DFT results

Fe<sub>5</sub>Ga<sub>2</sub>Si (space group I4/mmm), ε<sub>biax</sub> = +1.5% in the (001) plane, all other strains zero by PBEsol+DMFT => maximum long-time d-shell magnetic moment in the paramagnetic phase 2.166 Bohr magnetons, highest instantaneous on-site magnetic moment of the d electrons 2.495 Bohr magnetons
Mg<sub>4</sub>Zn<sub>2</sub>Se<sub>5</sub>Te (space group P3m1) by r2SCAN => crystallographic density D<sub>x</sub> 3.981 g/cm3, mean nearest-neighbour distance 2.548 angstrom, lattice parameter a 4.185 angstrom, cell length c 20.64 angstrom, ⟨d<sub>NN</sub>⟩ (Mg site, 4-fold coordination) 2.590 angstrom
Mn<sub>4</sub>SnSe<sub>8</sub> (space group R-3m), spin polarisation off by rMS-RPBEl (remark: doubtful: it includes the strain energy of another functional's geometry) => total energy relative to the ferromagnetically initialized calculation 1477 meV per Mn atom
Ta<sub>2</sub>VSnSe<sub>8</sub> (space group P3m1), uniaxial strain ∥ [11-20]: -2% by r²SCAN+rVV10 => mean lateral strain ε<sub>lat</sub> 0.541 %
Na<sub>2</sub>MnS<sub>2</sub> (space group Ibam) by PBEsol+DMFT (remark: not the ground state) => maximum long-time d-shell magnetic moment in the paramagnetic phase 4.673 Bohr magnetons, highest instantaneous on-site magnetic moment of the d electrons 4.707 Bohr magnetons
V<sub>2</sub>CO (space group P6<sub>3</sub>/mmc), shear strain of +2.4% between the [0001] and [1-100] directions by MS-B86bl => electronic density of states near the Fermi level (within about 0.2 eV) 0.544 states/eV per atom
USn (space group P4/mmm) by PBEsol => lattice parameter a 3.035 angstrom, cell length c 4.906 angstrom, crystallographic density D<sub>x</sub> 13.11 g/cm3, mean nearest-neighbour distance 3.035 angstrom, shortest Sn–X distance (X any atom) 3.035 angstrom
CaFeRhP<sub>2</sub> (space group C2) by PET-OMat-S (machine-learned potential) => mean atomic volume 15 Å3/atom
WSI<sub>4</sub> (space group P-1) by r²SCAN+D3(BJ) => hole effective mass (harmonic mean over directions) 1.055 m_0, optical transition energy (median) 2.261 eV
Sc<sub>2</sub>ZrNiCu<sub>2</sub>Ga<sub>3</sub> (space group Ima2) by HISS => electronic density of states near the Fermi level (within about 0.4 eV) 0.305 states/eV per atom
CrCo<sub>2</sub>Ge (space group Fm-3m), -4.5% (110) biaxial strain by PBEsol => crystallographic density D<sub>x</sub> 9.417 g/cm3, mean nearest-neighbour distance 2.339 angstrom, shortest Co–neighbor distance in the first coordination shell 2.337 angstrom, maximum distance from Co to its first-shell neighbors 2.475 angstrom, strain perpendicular to the (110) plane 3.534 %
YMnFeSi2 (space group F222), I-4m2 order by r2SCAN => electronic density of states near the Fermi level (within about 0.4 eV) 0.418 states/eV per atom, spin polarization near the Fermi level -14.71 %, highest spin magnetic moment among all atomic sites 2.717 Bohr magnetons
LaInS<sub>2</sub> (space group R-3m), at 1.5 GPa by r2SCAN => CBM effective mass 1.28 m_0
KAgC2N2 (space group R-3m) by r2SCAN => onset of the high-absorption region (α ≥ 10/μm) 3.788 eV, reflectance (589 nm) 6.671 %, real part of the complex refractive index at 589 nm 1.696, extinction coefficient at 589 nm 0.000, real part of the complex refractive index at 193 nm 1.647, extinction coefficient at 193 nm 0.380 [experimental value: KAgC2N2 (P-31c): refractive index = 1.63 (at 589 nm, along c, 298 K)]
Cu<sub>4</sub>AlInS<sub>6</sub> (space group Cm), uniaxial strain ∥ [001]: -2% by r2SCAN => lattice parameter a 6.504 angstrom, b lattice parameter 11.46 angstrom, cell length c 6.395 angstrom, crystallographic density D<sub>x</sub> 4.324 g/cm3, mean nearest-neighbour distance 2.272 angstrom, shortest Cu–neighbor distance in the first coordination shell 2.242 angstrom
NbCoCu<sub>4</sub> (space group F-43m), constrained to the NbIrCu<sub>4</sub> lattice by r2SCAN => magnetic moment per atom 0.1 Bohr magnetons per atom
FeC<sub>6</sub>Si<sub>2</sub>N<sub>6</sub> (space group P-3m1) by SOGGA11 => hole effective mass (harmonic mean over directions) 2.674 m_0
TiCo (space group Pm-3m), uniaxial strain ∥ [111]: -2.4% by PET-OMat-S (machine-learned potential) => mean atomic volume 13 Å3/atom
CdSnGe2P3As (space group P1) by r2SCAN => electronic density of states near the Fermi level (within about 0.2 eV) 0.095 states/eV per atom
Ta<sub>8</sub>NiC<sub>4</sub>S<sub>8</sub> (space group R-3m), +0.5% (0001) biaxial strain by PET-OMat-S (machine-learned potential) => strain-induced change in total energy 0.716 meV per atom, ⟨σ<sub>∥</sub>⟩ (tension positive) 1.486 GPa
Rb<sub>2</sub>WClI<sub>2</sub>Br<sub>3</sub> (space group Fmm2), uniaxial strain ∥ [100]: +1% by r2SCAN => mean atomic volume 35 Å3/atom
TaCoCu<sub>4</sub> (space group F-43m) by HSE06 => mean atomic volume 12 Å3/atom
KCu<sub>4</sub>S<sub>3</sub> (space group P4/mmm), +2% (001) biaxial strain by PBEsol => mean atomic volume 17 Å3/atom
Mn2FeCoC4 (space group I-4), -3.6% uniaxial strain along [001] by MACE-MPA-0 (machine-learned potential) => mean atomic volume 9 Å3/atom